{"formula": "Ta3Nb2VN6", "sg": "P3", "case": "neutral missing Nb atom (Va_Nb) (6-fold site), periodic cell with 36 atoms", "xc": "PBE", "mean outward relaxation of the nearest neighbours around the defect [angstrom]": 0.054, "largest host-atom relaxation distance [angstrom]": 0.153}
{"formula": "NbW", "sg": "Cmmm", "case": "(010) surface, 9.0 Å film", "xc": "PBE", "near-Fermi-level density of states (DOS, window half-width ≈ 0.2 eV) [states/eV per atom]": 0.856}